Calculated properties

With rev-vdW-DF2, we obtain for the band of the symmetric Si-C stretch of CH3 bonded to Si (mixed with the symmetric Si-O stretch of O bonded to two Si; one mode per cell) at the reacting site before the step O-SiMe3* + Si2Cl6 → O-Si(SiCl3)Cl2* + SiMe3Cl (earlier: SiMe3(NMe2) binds at O-H and loses NMe2 as HNMe2; SiCl3 = trichlorosilyl) on OH-terminated α-cristobalite SiO2(101) with 4.9 single Si-OH groups per nm² (cell area 1.6 nm²) (remark: such values missed their lab check in r2SCAN+rVV10; less sure, as it couples to atoms that were held) a harmonic vibrational frequency of 579 cm^-1.